[rev-vdW-DF2] the reaction cyclo[C(C(C)(CH3))CHCHC(CH2)CHCH]* + O* → cyclo[C(C(C)(CH3))CHCHC(CH)CHCH]* + OH* on Ru(10-11): C–H distance in the transition state, breaking bond = 1.46 angstrom, transition-state H–O distance for the bond being formed = 1.28 angstrom, magnitude of the TS imaginary frequency with the slab atoms held fixed = 1674 cm^-1, net Bader charge of the adsorbate at the transition state = -1.79 e, ΔE_ZPE‡ for the forward reaction = -0.14 eV